DFT results

r²SCAN predicts that Ni6 Sb1 Sn1 [#187] has a density of 9.81 g/cm3, a decomposition energy ΔE<sub>d</sub> (compound minus competing phases) of 22 meV per atom, a cohesive energy of 4.32 eV/atom and a D(E<sub>F</sub>) of 0.56 per eV per atom.